Simulation summary

Compound  Case  Theory  Remark  Hill bulk modulus [GPa]  Hill shear modulus [GPa]
polar Pca2₁ Hf₀.₅Zr₀.₅O₂ containing Dy on 12.5% of cation sites together with compensating O-site vacancies on 3.12% of O sites  fully relaxed, single Hf₁₄Zr₁₄Dy₄O₆₂ SQS  LDA  not checked against measurements  223  90
polar Pca2₁ HfO₂ containing Cd on 6.25% of cation sites together with compensating O-site vacancies on 3.12% of O sites  fully relaxed, single Hf₃₀Cd₂O₆₂ SQS  HSE06  not checked against measurements  207  103
HfO₂ (polar orthorhombic, Pca2_1) co-doped with Al on 12.5% and Ti on 6.25% of cation sites, with charge-compensating vacancies on 3.12% of the O sublattice  fully relaxed, single Hf₂₆Al₄Ti₂O₆₂ SQS  r2SCAN  not checked against measurements; the polar phase is strongly distorted; uncertain, as one strain is very soft  158  68
HfO₂ (polar orthorhombic, Pca2_1) co-doped with Y on 6.25% and Gd on 6.25% of cation sites, with charge-compensating vacancies on 3.12% of the O sublattice  fully relaxed, single Hf₂₈Y₂Gd₂O₆₂ SQS  r²SCAN+rVV10  not checked against measurements  212  95
Y-doped ferroelectric HfO₂ (Pca21, 12.5% cation substitution, 3.12% of O sites vacant for charge compensation) with dopants filling adjacent (001) cation planes one after another  relaxed lattice, Hf₂₈Y₄O₆₂ simulation cell  LDA  not checked against measurements; a more distorted form of the stress-free polar phase is lower  226  104
tetragonal (P42/nmc) Hf₀.₅Zr₀.₅O₂ co-doped with Y on 6.25% and Ge on 3.12% of the cation sites, with compensating vacancies on 1.56% of the O sites  fully relaxed, single Zr₁₅Hf₁₄Y₂GeO₆₃ SQS  r²SCAN+rVV10  not checked against measurements  201  65
polar Pca2₁ HfO₂ containing Dy on 6.25% of cation sites together with compensating O-site vacancies on 1.56% of O sites  fully relaxed, single Hf₃₀Dy₂O₆₃ SQS  PBEsol  not checked against measurements  212  103
(Y, Nb)-codoped t-ZrO₂ (P42/nmc) with dopants on 6.25% and 6.25% of cation sites, respectively  fully relaxed, single Zr₂₈Y₂Nb₂O₆₄ SQS  r²SCAN+rVV10  not checked against measurements  188  67
HfO₂ in the tetragonal P42/nmc structure with Fe replacing 18.8% of the cations, charge-balanced by vacancies on 4.69% of the O sites  fully relaxed, single Hf₂₆Fe₆O₆₁ SQS  r²SCAN+rVV10  not checked against measurements; the tetragonal cell is distorted, and is tetragonal only on average  205  83
polar Pca2₁ Hf₀.₅Zr₀.₅O₂ containing Mg on 6.25% of cation sites together with compensating O-site vacancies on 3.12% of O sites  fully relaxed, single Hf₁₅Zr₁₅Mg₂O₆₂ SQS  r2SCAN  not checked against measurements  204  97
P21/c Hf₀.₅Zr₀.₅O₂ with 18.8% of the cations replaced by Ti  fully relaxed, single Hf₁₃Zr₁₃Ti₆O₆₄ SQS  r²SCAN+rVV10  not checked against measurements  170  90
O-deficient, Be-doped monoclinic Hf₀.₅Zr₀.₅O₂ (P21/c), 3.12% of cation sites holding Be and 1.56% of O sites empty for charge neutrality  fully relaxed, single Zr₁₆Hf₁₅BeO₆₃ SQS  r²SCAN+rVV10  not checked against measurements  184  93
ZrO₂ (polar orthorhombic, Pca2_1) co-doped with Y on 12.5% and Ce on 6.25% of cation sites, with charge-compensating vacancies on 3.12% of the O sublattice  fully relaxed, single Zr₂₆Y₄Ce₂O₆₂ SQS  PBEsol  not checked against measurements; the polar phase is strongly distorted  189  81
polar Pca2₁ Hf₀.₅Zr₀.₅O₂ containing Ga on 18.8% of cation sites together with compensating O-site vacancies on 4.69% of O sites  fully relaxed, single Hf₁₃Zr₁₃Ga₆O₆₁ SQS  LDA  not checked against measurements  186  82
ZrO₂ (polar orthorhombic, Pca2_1) co-doped with Al on 12.5% and Ti on 6.25% of cation sites, with charge-compensating vacancies on 3.12% of the O sublattice  fully relaxed, single Zr₂₆Al₄Ti₂O₆₂ SQS  LDA  not checked against measurements; uncertain, as one strain is very soft  172  78
polar Pca2₁ Hf₀.₇₅Zr₀.₂₅O₂ containing Al on 12.5% of cation sites together with compensating O-site vacancies on 3.12% of O sites  fully relaxed, single Hf₂₁Zr₇Al₄O₆₂ SQS  HSE06  not checked against measurements; uncertain, as one strain is very soft  149  68
polar orthorhombic (Pca21) ZrO2  stress-free  HSE06  not checked against measurements  210  110
polar orthorhombic (Pca21) HfO2 with uncompensated vacancies on 4.69% of the O sites  stress-free, Hf32O61 cell  LDA  not checked against measurements  218  115
polar orthorhombic (Pca21) ZrO₂ with Gd on 12.5% of the cation sites and Nb on 12.5% of the cation sites  fully relaxed, single Zr₂₄Gd₄Nb₄O₆₄ SQS  LDA  not checked against measurements; uncertain, as one strain is very soft  205  100
polar Pca2₁ ZrO₂ containing Dy on 6.25% of cation sites together with compensating O-site vacancies on 1.56% of O sites  fully relaxed, single Zr₃₀Dy₂O₆₃ SQS  HSE06  not checked against measurements  202  99
ZrO₂ (polar orthorhombic, No. 29) doped with La on 6.25% of cation sites and F on 3.12% of anion sites  fully relaxed, single Zr₃₀La₂O₆₂F₂ SQS  LDA  not checked against measurements  217  99
monoclinic ZrO₂ (P21/c) alloyed with Ga and Nb at 6.25% and 6.25% of the metal sites, respectively  fully relaxed, single Zr₂₈Ga₂Nb₂O₆₄ SQS  r²SCAN+rVV10  not checked against measurements  177  83
ZrO₂ (polar orthorhombic, No. 29) doped with Sc on 3.12% of cation sites and Cl on 1.56% of anion sites  fully relaxed, single Zr₃₁ScO₆₃Cl SQS  r²SCAN+rVV10  not checked against measurements  202  106
P21/c ZrO₂ with 6.25% of the cations replaced by Ge  fully relaxed, single Zr₃₀Ge₂O₆₄ SQS  r²SCAN+rVV10  not checked against measurements  210  86